Task: estimate the r2SCAN result for V_OH defect (one H inside an O vacancy) in amorphous SnO₂ (charge -1, H coordinated to Sn at 1.70 Å, nearest-neighbour O of H at 2.57 Å) (remark: a learned potential made the glass; this method's wavenumbers just missed their lab check).
Answer: highest harmonic wavenumber of H 1984 cm-1 and Bader charge of H -0.32 e

Task: estimate the r2SCAN result for one H atom captured in an O vacancy in a-InGaMgO_x (In:Ga:Mg = 1:1:1) (charge: -1, H–In bond: 1.80 Å, H–Mg bond: 2.24 Å, nearest O to H: 2.77 Å) (remark: a learned potential made the glass; this method's wavenumbers just missed their lab check).
Answer: highest harmonic wavenumber of H 1567 cm-1 and Bader charge of H -0.51 e

Task: estimate the r2SCAN result for H_int in a-InGaSnZnO, In:Ga:Sn:Zn = 2:1:1:2 (charge -1, H coordinated to Ga at 1.65 Å, nearest-neighbour O of H at 2.46 Å) (remark: a learned potential made the glass; this method's wavenumbers just missed their lab check).
Answer: highest harmonic wavenumber of H 1552 cm-1 and Bader charge of H -0.47 e

Q: What does r2SCAN give for one H atom captured in an O vacancy in a-AlSnZnO_x (Al:Sn:Zn = 1:2:4) (charge: +1, H–Sn bond: 1.83 Å, H–Zn bond: 2.24 Å, nearest O to H: 2.49 Å) (remark: a learned potential made the glass; this method's wavenumbers just missed their lab check)?
A: The highest harmonic wavenumber of H is 1323 cm-1 and the Bader charge of H is -0.43 e.

Task: estimate the r2SCAN result for H interstitial in amorphous In-Sn-O (In:Sn = 9:1) (q = -1, d(H–In) = 1.82 Å, 1.92 Å, d_min(H···O) = 2.38 Å) (remark: a learned potential made the glass; this method's wavenumbers just missed their lab check).
Answer: highest harmonic wavenumber of H 1477 cm-1 and Bader charge of H -0.40 e

Task: estimate the r2SCAN result for the V_O+H complex in a-InMgO with In:Mg = 5:1 (charge state +1, H–In bond lengths 2.00, 2.09 and 2.37 Å, nearest H–O distance 2.62 Å) (remark: a learned potential made the glass; this method's wavenumbers just missed their lab check).
Answer: highest harmonic wavenumber of H 1035 cm-1 and Bader charge of H -0.50 e